Within optB88-vdW on rev-vdW-DF2 geometries, an ordered monolayer of the silanetriol C11H24O3Si (O-H* + R-Si(OH)3 → O-Si(OH)2R* + H2O, R = undec-10-enyl) on (101)-oriented α-cristobalite SiO2 with 4.9 × 10¹⁴ single ≡Si-OH groups per cm² (4.9 molecules/nm², 2 per cell) (remark: this kind of calculation missed its lab check; such changes were mostly too negative; the silanes aren't cross-linked) is found to have a coating-induced vacuum level shift without band bending of 0.26 eV.
Within r2SCAN+rVV10, a surface O atom (bonded to 2 Al, and to F of the adsorbate; accepting an H bond from O; 0.1 Å below the adsorbate-free surface's top heavy atom) beside reacted F2 (split into F (on O) and HF (with H from the slab, with no bond to the surface)) on hydroxylated α-Al2O3(0001) slab carrying 15.3 bridging OH groups per square nanometer of surface (adsorbed at an areal density of 0.73/nm²) (remark: other products may be lower) is found to have a minimum O–Al bond length of 1.87 Å, a distance from O to its farthest bonded Al neighbor of 2.00 Å, an O–F(ads) bond length of 1.45 Å and a H-to-acceptor distance in the hydrogen bond received from oxygen of 2.03 Å.
LaScO3 perovskite (biaxially strained (001) film, ε = +3%, space group P21/m) was studied in r2SCAN+rVV10 (remark: not checked against measurements), where its calculated band gap E_g equals 4.4 eV.
Within r2SCAN-D4//ωB97X-D3(BJ), H atom loss from gaseous ReH4 to form ReH3 (remark: not checked against measurements; a ground state's spin is unsure) is found to have a BDE at 0 K of 2.86 eV.